First-principles data

crystal; space group; case; functional; remark; result
HfO₂; Pnma; -; revTPSS; doubtful; hole mass (harmonic mean over directions) 3.370 m_e
MgSc₂SnO₆; P6̄m2; -; optPBE-vdW; -; formation energy -2.86 eV per atom
hexagonal Sb₂Te; -; uniaxial strain ∥ [112̄0]: +3%; HSE06+D3(BJ); -; computed band gap 0.00 eV
Ta₂WAl; P4/mmm; -; PET-MAD-S 1.6 (machine-learned potential); -; "shear modulus (Hill average) 77.55 GPa; Young's modulus (Hill average) 203.0 GPa; elastic constant C11 248.3 GPa; elastic constant C12 146.9 GPa; elastic constant C13 131.2 GPa; elastic constant C33 276.4 GPa"